First-principles data

GGA-PBEsol run on Mg5Se3Te4Zn2 (R3m, No. 160) finished: mh* (harmonic average over directions) = 0.382 mₑ
GLLB-SC run on AlGa3N4 (P3m1, No. 156), uniaxial [0001] strain of +1.6%, laterally clamped finished: mh* (harmonic average over directions) = 0.634 mₑ
DFT-LDA run on bromoform (CHBr3) (P63, No. 173), pressure: 2 GPa (remark: doubtful) finished: mh* (harmonic average over directions) = 1.714 mₑ
HSE run on AgBC4N4 (P-43m), +0.8% uniaxial strain along [001] (remark: doubtful) finished: mh* (harmonic average over directions) = 4.962 mₑ
MVS run on CdK2Si (Cmcm, No. 63) finished: mh* (harmonic average over directions) = 0.898 mₑ
DFT-LDA run on cinnabar-type mercury selenide, pressure: 1 GPa finished: mh* (harmonic average over directions) = 0.663 mₑ; vs experiment: HgSe (zinc blende, F-43m) at ambient pressure: hole mass 0.78 m_e (single value)
r²SCAN run on Ca3CdO4 (Pmmm, No. 47) (remark: doubtful) finished: mh* (harmonic average over directions) = 1.088 mₑ
rSCAN run on PbZrO3 (P4mm), on the lattice of PbSnO3 finished: mh* (harmonic average over directions) = 0.542 mₑ